Computed values

Task: estimate the TASK result for Li9NSe3 [Pm-3m, #221].
Answer: electron effective mass 0.34 electron masses

Task: estimate the r²SCAN result for SnSi5Ge4 [Imm2] (remark: doubtful).
Answer: electron effective mass 0.26 electron masses

Task: estimate the r2SCAN+D3(BJ) result for As2OSe2 [C2/m, #12] (remark: doubtful).
Answer: electron effective mass 0.64 electron masses

Q: What does r²SCAN give for CuAgGeSeTe2 [P21, #4] (remark: doubtful: the gap is so narrow that the bands may be inverted)?
A: The electron effective mass is 0.08 electron masses.

Task: estimate the AK13 result for MgBeSe2 [I-42d].
Answer: electron effective mass 0.48 electron masses

Task: estimate the N12 result for ordered NaBa0.5Sr0.5P [P-4m2, #115].
Answer: electron effective mass 0.23 electron masses

Q: What does SG4 give for CuAlSeTe [Cc]?
A: The electron effective mass is 0.11 electron masses.

Task: estimate the HISS result for ordered CuIn0.5Al0.5Se0.5S1.5 [P1, #1].
Answer: electron effective mass 0.22 electron masses